DFT results

According to r2SCAN meta-GGA, rhombohedral PdNiO$_2$ (R-3m, rhombohedral) ((0001) in-plane biaxial strain of +1%) has a lowest zone-centre optic mode frequency (negative when imaginary) of 146.5 1/cm.